First-principles data

- Ir₂ZrSi₂ [I4/mmm]: r2SCAN theoretical Eg^SOC 0.00 eV